Computed values

compound & symmetry & system & theory & result \\
\hline
TaSb$_{3}$O$_{8}$ & Pc & - & DFT (r2SCAN) & volume 13.3 Å3/atom \\
BeNaKH$_{4}$ & P6$_{3}$ & - & DFT (r2SCAN) & 3p-projected electron count per K site in the occupied bands 6.0; centroid of the occupied K 3p PDOS (E$_{VBM}$ = 0) -12.08 eV; 1s-projected electron count per H site in the occupied bands 1.2; centroid of the occupied H 1s PDOS (E$_{VBM}$ = 0) -1.15 eV \\
PtIrNi$_{2}$ & P4/mmm & - & DFT (r2SCAN) & nickel 3d density of states at the Fermi energy per eV per nickel atom 0.71; iridium 5d density of states at the Fermi energy per eV per iridium atom 0.95; platinum 5d density of states at the Fermi energy per eV per platinum atom 0.44 \\
Ir$_{9}$FeMn$_{2}$ & P4/mmm & - & DFT (r2SCAN) & manganese 3d density of states at the Fermi energy per eV per manganese atom 0.53; iron 3d density of states at the Fermi energy per eV per iron atom 0.40; iridium 5d density of states at the Fermi energy per eV per iridium atom 0.87 \\
NiCo$_{2}$Hf$_{3}$ & Cmmm & - & DFT (r2SCAN) & volume 15.9 Å3/atom \\
SnAu$_{6}$Mg$_{2}$ & C2/m & - & DFT (r2SCAN) & bare conduction-electron plasma energy E$_{p}$ 6.23 eV; unscreened plasma energy (minimum over polarisation directions) 5.99 eV; quasi-static Q$_{LSPR}$ (−ε$_{1}$/ε$_{2}$) at 633 nm 0.91; total solar absorptance of an opaque surface 25 %; daylight transmittance of a 10 nm film 25 %; width of the hyperbolic frequency range 0.00 eV \\
AmRbSe$_{4}$ & P4/nbm & - & r²SCAN+rVV10 & selenium 4p band centre (filled states only, Fermi level at zero) -2.72 eV \\
Pt$_{6}$Mg$_{5}$Sb & Immm & 121Sb Mössbauer spectroscopy & DFT (r2SCAN) & Sb isomer shift relative to InSb 1.71 mm/s; eQV_zz(Sb) -2.60 mm/s; EFG tensor eigenvalue V$_{zz}$ for Sb 5.94 ×10²¹ V/m²; η$_{Q}$(Sb) 0.76 \\
Pd$_{3}$NiGe$_{4}$ & Pm & - & DFT (r2SCAN) & bulk resistivity times mean free path along the axis where the product is largest 20.2 ×10⁻¹⁶ Ω m² \\
RhCeRbS$_{3}$ & P2$_{1}$/m & - & r²SCAN+rVV10 & volume 26.5 Å3/atom \\
In$_{2}$AuCu & Amm2 & - & DFT (r2SCAN) & DOS at the Fermi level 0.31 per eV per atom \\
Zn$_{3}$AuCu$_{2}$ & Cmmm & - & DFT (r2SCAN) & G 36.2 GPa; Young modulus 99.6 GPa; Poisson's ratio ν 0.38; density 10.6 g/cm3; bulk modulus 134 GPa; universal anisotropy factor A$_{U}$ 4.9 \\
Cu$_{2}$SrSi & P6$_{3}$/mmc & - & DFT (r2SCAN) & K$_{0}$ 71 GPa \\
Rb2KScBr6 & P21/c & - & r²SCAN+rVV10 & valence-band separation E$_{v1}$ − E$_{v2}$ 0.00 eV \\
C12H14O4Zn & Cc & - & r²SCAN+rVV10 & ∂E$_{g}$/∂p -7.4 meV/GPa; calculated derivative of the band gap with respect to ln V 0.13 eV; calculated volume deformation potential of the minimum direct band gap 0.00 eV; bulk modulus 17.4 GPa \\
ZnCuRh$_{2}$Ba$_{4}$ & P$\bar{6}$m2 & - & r²SCAN+rVV10 & 5p-projected electron count per Ba site in the occupied bands 6.0; barium 5p band centre (filled states only, Fermi level at zero) -14.10 eV; 4d-projected electron count per Rh site in the occupied bands 9.0; rhodium 4d band centre (filled states only, Fermi level at zero) -1.91 eV; 3d-projected electron count per Cu site in the occupied bands 9.8; copper 3d band centre (filled states only, Fermi level at zero) -2.89 eV \\
Rb3TlNp2Te6 & C2/m & - & r²SCAN+rVV10 & 4p-projected electron count per Rb site in the occupied bands 6.0; rubidium 4p band centre (filled states only, Fermi level at zero) -11.25 eV; 6s-projected electron count per Tl site in the occupied bands 1.9; thallium 6s band centre (filled states only, Fermi level at zero) -4.26 eV; 6p-projected electron count per Tl site in the occupied bands 1.2; 6d-projected electron count per Np site in the occupied bands 2.2 \\
SnSr$_{2}$BaS$_{4}$ & Imma & - & hybrid DFT (HSE06) & calculated bandgap 2.72 eV \\
RuScSbO$_{6}$ & P4$_{2}$nm & - & hybrid DFT (HSE06) & calculated E$_{g}$^dir 2.47 eV \\
WNa$_{2}$CsBr$_{8}$ & P$\bar{1}$ & - & r²SCAN+U+rVV10 shifted to the HSE06 gap & principal refractive index at 589 nm (axis inclined 42° to c) 1.40; refractive index n at 10° from [010] (λ = 589 nm) 1.90; RI at 589 nm (vibration direction 16° from a) 2.27 \\
RuZr$_{2}$ & I4/mmm & - & DFT (r2SCAN) & bulk resistivity times mean free path along the axis where the product is largest 20.6 ×10⁻¹⁶ Ω m² \\
Ti2Nb8Mo & C2/m & - & DFT (r2SCAN) & shortest Nb–Mo distance 2.76 Å; distance between nearest niobium atoms 2.80 Å; shortest Ti–Nb distance 2.81 Å \\
Li4GeSe4 & Cmcm & - & DFT (r2SCAN) & energy above the ground-state hull 40 meV per atom; cohesive energy E$_{c}$ 3.32 eV atom⁻¹; density 3.50 g/cm3 \\
Pd$_{2}$TaTi & P4/mmm & - & DFT (r2SCAN) & average Ti Bader charge 1.25 e; average Ta Bader charge 0.93 e; average Pd Bader charge -1.09 e \\